Simulation summary

PET-OMat-S (machine-learned potential) predicts that TiZrBi (P4/nmm) has a formation energy per atom of -0.14 eV per atom.